First-principles data

With PBE, we obtain for the (100) surface of Al2B3N5 (space group C2) (9.4 Å film) a valence band maximum below the vacuum level of 5.67 eV.
Calculations on a neutral Cd-on-Sr antisite in Na2SrCdSb2 (space group Pmc21) (24-atom cell, from the pure elements) with AM05 (remark: doubtful: it includes the strain energy of another functional's geometry) yield a formation enthalpy of 2.49 eV.
Calculations on the (001) surface of Nb2W3Mo2 (space group C2/m) (14.0 Å film) with r²SCAN yield an electron work function of 4.04 eV.
Calculations on Li8Na4HgPb3 (space group Pm-3m) with r²SCAN (remark: doubtful) yield a Li₂NaPb–Li₂NaHg mixing energy (Fm-3m endmembers as reference) of -10.39 meV/atom.
With r²SCAN, we obtain for NbHf₂VC₄ (space group Pmmm) a DOS near E_F (about ±0.4 eV) of 0.365 states/eV per atom.
Calculations on Zr incorporated on the Hf sublattice in NbHfC₂ (space group P4/mmm) (1/8 substitution) with PBEsol yield a DOS near E_F (about ±0.4 eV) of 0.281 states/eV per atom.
Calculations on a sheet of HfSSe (space group P3m1) (4 layers) with PBE (remark: doubtful) yield an electron affinity of 5.18 eV.
Calculations on the (110) surface of AuCuAl4 (space group Cmme) (6.6 Å film) with PBEsol yield an average distance from each atom to its closest neighbor of 2.521 Å, a slab thickness d between the centres of the outermost atoms of 5.199 Å and a minimum nearest-neighbour distance of 2.441 Å.
Calculations on PtPdCu2 (space group C2/m) with PBE yield a minimum nearest-neighbour distance of 2.661 Å.
With LDA, we obtain for a (001) thin film of HfGe₂ (roughly 9 angstroms thick) a lattice constant a of 3.745 Å, a b lattice parameter of 14.65 Å, an average distance from each atom to its closest neighbor of 2.611 Å and a geometric thickness (center to center of the outermost atoms) of 7.684 Å.
With PBEsol, we obtain for TiTlCsF₆ (space group P3m1) (remark: doubtful) a m_h* (harmonic average over directions) of 2.666 m₀.
With PBE+D4, we obtain for a neutral Si vacancy in alpha-cristobalite SiO2 (space group P41212) (24-atom cell, O-rich) (remark: doubtful: it includes the strain energy of another functional's geometry) a formation enthalpy of 7.07 eV.
With PBEsol, we obtain for MgSiO₃ (space group C2/m) a m_h* (harmonic average over directions) of 2.485 m₀, a Hill shear modulus of 84.69 GPa, a VRH Young's modulus of 210.5 GPa, an ω_max(Γ) of the simulation cell of 1026 cm⁻¹, a Poisson's ratio (Voigt–Reuss–Hill average) of 0.243 and a polycrystalline longitudinal sound velocity of 8.661 km/s. As measured, MgSiO3 (bridgmanite (perovskite)) has a shear modulus of 175 GPa (polycrystal, 298 K, Brillouin scattering). As measured, MgSiO3 (enstatite, Pbca) has a Poisson's ratio of 0.22. As measured, MgSiO3 (perovskite, Pnma) has a longitudinal speed of sound of 10.86 km/s (298 K, ultrasonic). As measured, MgSiO3 (phase not stated) has a Young's modulus of 90 GPa (ceramic).
With PBE+D3(BJ), we obtain for a 2D sheet of Ga₂ZnS₄ (space group R-3m) (layer count 1) an effective mass of electrons of 0.20 m₀.
Calculations on Al₄Ga₂As₂PSb₃ (space group Pm) with PBEsol yield a volumetric mass density of 4.341 g/cm3, an average distance from each atom to its closest neighbor of 2.493 Å, a lattice constant a of 7.180 Å, a b lattice parameter of 4.152 Å, a unit cell dimension c of 10.18 Å and a cell angle beta (conventional cell) of 90.04 °.
Calculations on a neutral Si antisite on the Ge site in SiGe (space group Pmma) (32-atom simulation cell, Si-rich chemical potentials) with MACE-MPA-0 (machine-learned potential) yield a formation enthalpy of 0.03 eV.